First-principles data

According to r²SCAN, monolayer In₂Se₂Te in the α-In₂Se₃ structure with atomic sequence Se–In–Se–In–Te from bottom to top (AbCaB structure with sixfold metals and centred central anion on the polar form's lattice, measured from the polar form whose fourfold metal lies below) (remark: not checked against measurements) has a ΔE_tot w.r.t. the polar polymorph of 270.80 meV per 5-atom cell.
According to r²SCAN, α-In₂Se₃-type In₂SeTe₂ QL, atomic order Te-In-Se-In-Te (bottom first) (in a form with both metals fourfold, on the polar form's lattice) (remark: not checked against measurements) has a ΔE_tot w.r.t. the polar polymorph of 99.56 meV per 5-atom cell.
According to r²SCAN+rVV10, an α-In₂Se₃-type monolayer of GaInTe₃ (Te-Ga-Te-In-Te from the bottom) (the polar form is the one with its fourfold metal below, lowest form kept from a search in a 1×1 cell, on the polar form's lattice, space group P3m1) (remark: not checked against measurements; the gap closes away from the polar form, so it's sensitive to the k-mesh; only roughly relaxed, and may have returned to the polar or another known form) has a ΔE_tot w.r.t. the polar polymorph of 11.00 meV per 5-atom cell.
According to LDA, monolayer Ga₂SeTe₂ in the α-In₂Se₃ structure with atomic sequence Se–Ga–Te–Ga–Te from bottom to top (polar AbBaC arrangement at its own equilibrium lattice, where the polar form has its tetrahedrally coordinated metal below) (remark: not checked against measurements; rough, as the gap is nearly or fully closed; the gap closes away from the polar form, so it's sensitive to the k-mesh) has a ΔE_tot w.r.t. the polar polymorph of 4.64 meV per 5-atom cell.
At the r²SCAN level, an α-In₂Se₃-type monolayer of GaInS₃ (S-Ga-S-In-S from the bottom) (AbCaB structure with sixfold metals and centred central anion on the polar form's lattice, measured from the polar form whose fourfold metal lies below) (remark: not checked against measurements) shows a ΔE_tot w.r.t. the polar polymorph of 595.87 meV per 5-atom cell.
At the r²SCAN level, an α-In2Se3-type monolayer of In2Te3 (in a form with sixfold metals and the middle anion off-centre, on its own relaxed lattice) (remark: not checked against measurements) shows a ΔE_tot w.r.t. the polar polymorph of 75.01 meV per 5-atom cell.
At the GGA-PBEsol level, monolayer Al₂Te₃ in the α-In₂Se₃ structure (in a form with sixfold metals and the middle anion off-centre, on its own relaxed lattice) (remark: not checked against measurements; the gap closes away from the polar form, so it's sensitive to the k-mesh) shows a ΔE_tot w.r.t. the polar polymorph of 1.78 meV per 5-atom cell.
At the r²SCAN level, an α-In2Se3-type monolayer of AlInSe3 (Se-Al-Se-In-Se from the bottom) (the polar form is the one with its fourfold metal below, in a form with sixfold metals and the middle anion centred (AbCaB), on the polar form's lattice) (remark: not checked against measurements) shows a ΔE_tot w.r.t. the polar polymorph of 392.61 meV per 5-atom cell.